DFT results

Ag3 Zn2 [#12] | r2SCAN meta-GGA | real part of the dielectric function at 633 nm -17 | imaginary permittivity ε″ at 633 nm 5.6
Cu5 Ga1 Zn7 [#44] | r2SCAN meta-GGA | 3d orbital population per Cu atom (occupied states) 9.8 | centroid of the occupied Cu 3d PDOS (EF = 0) -3.70 eV | 3d orbital population per Zn atom (occupied states) 10 | centroid of the occupied Zn 3d PDOS (EF = 0) -7.86 eV | 4s orbital population per Ga atom (occupied states) 1.5 | centroid of the occupied Ga 4s PDOS (EF = 0) -6.58 eV
Cs1 Pa3 Rb2 S8 [#8] | r2SCAN+rVV10 | net μ_spin (SOC) 0.23 μB per formula unit
In1 Mg5 Pd6 [#71] | r2SCAN meta-GGA | atomic volume 16.0 A^3/atom
Al4 Si6 Y3 [#164] | r2SCAN meta-GGA | E_f -0.46 eV atom⁻¹
Ga2 Ir2 Ta2 Zr1 [#166] | r2SCAN meta-GGA | magnitude of the Ta quadrupole coupling constant 658 MHz | highest nuclear quadrupole resonance frequency of tantalum 141 MHz | electric field gradient (EFG) Vzz at gallium nuclei 9.51 ×10²¹ V/m² | Ga quadrupolar asymmetry parameter ηQ 0.00 | magnitude of the Ga quadrupole coupling constant 39.3 MHz | highest nuclear quadrupole resonance frequency of gallium 19.7 MHz
CH₁₀AlFN₂O₆P₂ [#63] | r2SCAN+rVV10 | energy above the convex hull 0.0 meV/atom | crystal binding energy relative to isolated atoms 4.46 eV atom⁻¹ | mass density 1.97 g/cm3
Ge2 La6 S1 Te3 [#12] | r2SCAN+rVV10 | stiffness matrix element C44 64.9 GPa | stiffness matrix element C55 29.7 GPa | stiffness matrix element C66 24.7 GPa | stiffness matrix element C15 18.6 GPa | stiffness matrix element C25 -10.8 GPa | stiffness matrix element C35 -9.8 GPa